Calculated properties

crystal	symmetry	case	method	remark	result
GaAlNSb	Cc, monoclinic	-	MACE-MPA-0 (machine-learned potential)	-	bulk modulus 78 GPa
Co3Ag intermetallic	P-6m2, hexagonal	substitutional Mg impurity at the Ag site, 1 out of 9	PBEsol	-	density of states within about 0.4 eV of the Fermi level 0.978 states/eV per atom; spin polarisation near the Fermi level -54.04 %; net spin moment of the cell 41.29 μB; largest spin moment on one atom 1.639 μB
Ti4TaRu intermetallic	C2/m, monoclinic	(010) face, thickness t = 11.1 Å	PBEsol	-	surface energy 2.23 J/m2
cadmium tin selenide (CdSn4Se5)	-	(001)-oriented film, film thickness ~15 Å, {100}-oriented with respect to the parent cubic axes, S in place of the outermost Se	r²SCAN	-	work function 4.09 eV
platinum antimonide (Pt3Sb2)	Ibam, orthorhombic	-	r2SCAN+D3(BJ)	-	density of states within about 0.2 eV of the Fermi level 0.285 states/eV per atom
In2PSb	Amm2	(110) surface, 6.4 Å film	r²SCAN	-	density of states within about 0.2 eV of the Fermi level 0.364 states/eV per atom
ZrCo3B2	P6/mmm	-	PBEsol	-	density of states within about 0.4 eV of the Fermi level 0.542 states/eV per atom
In2Sb4Te9	Cm, monoclinic	atomically thin sheet, 1 ML	vdW-DF	doubtful	electron affinity 4.50 eV